Calculated properties

near-interfacial V_O defect containing 2 added F atoms, m-HfO$_{2}$(001) on a-SiO$_{2}$, 0.5 Å into the monoclinic HfO2 from interface 2 by HSE06 (remark: one site in one model; includes a wider rearrangement of the stack; not checked against measurements) -> binding energy (positive if bound) relative to 2 separate atoms of interstitial F 4.7 Å into the amorphous SiO2 (Fermi level at the VBM of monoclinic HfO2) 7.20 eV, binding energy (positive if bound) relative to 2 separate atoms of interstitial F 4.7 Å into the amorphous SiO2 (Fermi level at mid-gap of monoclinic HfO2) 7.20 eV, binding energy (positive if bound) relative to 2 separate atoms of interstitial F 4.7 Å into the amorphous SiO2 (Fermi level at the CBM of monoclinic HfO2) 1.89 eV